Calculations on CSi₇ (space group Pm) with PBE yield a formation energy of 0.15 eV per atom.
With r2SCAN, we obtain for KNaSbNbO₆ (space group F-43m) an effective mass of electrons of 0.34 m0.
With r2SCAN, we obtain for the Fe_Ga defect (site 2 of 2) in Ga₃AlAs₄ (space group P-42m) (doped at 1 in 12, biaxially strained by -1.2% in the (001) plane) a lattice parameter a of 5.612 Å, a c-axis lattice parameter of 5.721 Å, a ⟨d⟩ from the doped site to its 4 NNs of 2.425 Å and a change in cell volume per atom of 0.010 %.
With PBE, we obtain for the (110) face of antifluorite sodium selenide (19.4 Å thin film) a mean nearest-neighbour (NN) spacing of 2.926 Å, a z_max − z_min of the slab's atomic positions of 16.84 Å and a separation of the closest pair of atoms of 2.876 Å.
With PBE, we obtain for the (100) face of Hf₄PdCd (space group C2/m) (11.8 Å thin film) a surface energy σ of 2.65 J m-2.
With PBEsol+D3, we obtain for the (010) face of orthorhombic cesium lead bromide (space group Pnma) (9.3 Å thin film) a surface energy σ of 0.33 J m-2.
Calculations on the (11-20) face of Ga₂AlP₂Sb (space group P3m1) (6.0 Å thin film) with PBE+D3 (remark: doubtful: it includes the strain energy of another functional's geometry) yield a surface energy σ of 0.81 J m-2.
Calculations on the (110) surface of Au (space group Im-3m) (7.0 Å film) with MACE-MPA-0 (machine-learned potential) yield a surface energy σ of 0.74 J m-2. In the lab, Au (fcc, Fm-3m) shows a mean surface energy of 1.4 J/m².
Calculations on Pt₂Ge (space group I4/mmm) with PBE yield an incompressibility of 177 GPa.
Calculations on the Ca_Y defect (next to 12 Y) in LaY₂ (space group P-6m2) (doped with 6.25% calcium) with PBEsol yield a DOS within ~0.4 eV of E_F of 1.674 states/eV per atom.
With PBEsol, we obtain for Fe₃Pt₃SbAs₂ (space group P-62m) a magnetization M of 0.92 μB/atom.
With WC, we obtain for Ni3FePd5Co3 (space group P31m) (remark: doubtful: it includes the strain energy of another functional's geometry) a mixing enthalpy with respect to P-6m2 NiFe₂Co and P-6m2 NiPd₂Co of -25.72 meV per atom.
Calculations on the (001) face of BeHg₂Zn (space group P2₁) (12.6 Å thin film) with PBEsol yield a surface energy σ of 0.42 J m-2.
Calculations on the Va_N× defect (next to 3 Al and 1 In) in In₂AlN₃ (space group P3m1) (24-atom supercell, referenced to the pure elements) with PBE (remark: doubtful: it includes the strain energy of another functional's geometry) yield an E_form of 3.16 eV.
Calculations on the Va_Zn× defect (site 1 of 3) in CdZn₃O₄ (space group P3m1) (calculated in a cell of 32 atoms) with PBE (remark: doubtful: the moment doesn't fit the electron count, so bands are partly filled on this k-mesh) yield a total spin moment per cell of 1.767 Bohr magnetons and a maximum atom-resolved spin moment of 0.294 Bohr magnetons.
With optB88-vdW, we obtain for an isolated sheet of WMoSSe₃ (space group Cm) (1 layer thick) (remark: doubtful) an electron affinity (EA) of 3.99 eV.